compound & case & functional & remark & result \\
\hline
V_O + NH near the interface of a-SiO2 on a-InGaZnO4 (model no. 2) & 1.2 Å into the amorphous InGaZnO4 from interface 1 & DFT-r2SCAN & one site in one model; shallow levels aren't counted & equilibrium charge state over the entire bandgap of amorphous InGaZnO4 0.00 e \\
polar orthorhombic (Pca21) HfO2 with Te on 6.25% of the cation sites & stress-free, one quasi-random Hf30Te2O64 cell, single domain, axis 1 the long one and 3 along the polarization as counted from fluorite & DFT-HSE06 & not checked against measurements & piezoelectric tensor component d33 -0.9 pm/V; piezoelectric tensor component d31 -4.4 pm/V; piezoelectric tensor component d32 -1.2 pm/V; piezoelectric tensor component d15 -3.6 pm/V; piezoelectric tensor component d24 5.4 pm/V; effective d33,f of a film clamped by its substrate, along c -2.43 pm/V \\
[Cu(C6H5O2)(OH)]− in water & linear, singlet, ligand bound by 1 phenolic O, protonated at phenolic O; ligand, in any protonation state: catecholate & ωB97M-V/SMD//B3LYP-D4 with no outer waters & - & IAO charge on Cu 0.67 e; intrinsic atomic orbital charge on the catecholate ligand -0.85 e; partial charge on the hydroxide ligand from intrinsic atomic orbital analysis -0.82 e; highest IAO charge on any H atom 0.403 e \\
gas-phase B⁻ formation from B(SH)⁻ by SH elimination & - & ωB97M-V//ωB97X-D3(BJ) & not checked against measurements & ΔE_diss(0 K) 4.23 eV \\